| Compound | Symmetry | System | Theory | Remark | Result |
|---|---|---|---|---|---|
| conversion of cyclo[C(CH3)(SiH2)CHCHCHCH]* to cyclo[C(CH3)(SiH)CHCHCHCH]* plus H* on the (210)-oriented, Si-terminated HfSi slab (axes b < c < a) | - | - | optB88-vdW//rev-vdW-DF2 | the same calculation in rev-vdW-DF2 missed its lab check | reaction barrier measured from the adsorbed reactant 0.38 eV |
| hexagonal elemental ruthenium | P6_3/mmc | cobalt atoms randomly occupying ruthenium lattice sites, 3.1 for every 100 sites of the host lattice, starting from ferromagnetic order, stationary atoms, mean over transport directions, conductivities of both spins summed | PBEsol + Kubo-Greenwood | spin mixing could raise it; functionals differ widely on it | residual resistivity ρ_0 3.1 μΩ·cm; residual resistivity per unit defect concentration 0.99 μΩ cm per % of sites |
| N on O's site with added F near the interface of amorphous SiO2 on amorphous InGaZnO4 (model 2) | - | 3.5 Å into the amorphous InGaZnO4 from interface 1 | HISS | one site in one model; shallow levels aren't counted; includes a wider rearrangement of the stack; its depth differs with its charge | preferred charge state for a Fermi level at the valence band top of amorphous InGaZnO4 6 e |
| breaking of the Zn-S bond in a cluster model of ZnS, Zn(OH)(H2O)2-SH, on reaction with HBr in the aqueous phase | - | explicit solvation by 3 extra waters, 1 molar etchant in preassociated form, direct channel, not via an adduct | PBE0-D3(BJ)/SMD//B3LYP-D4 | this method missed its lab check; includes the metal's uptake of water; the metal may hold too few waters | relative Gibbs energy of the pre-reactive complex (25 °C, separated reactants as zero) -61.3 kJ/mol; free-energy barrier from the separated reactants for Zn–Br bond formation and Zn–S bond cleavage at 25 °C -10.1 kJ/mol; product-complex free energy at 25 °C, referenced to the free reactants -15.8 kJ/mol |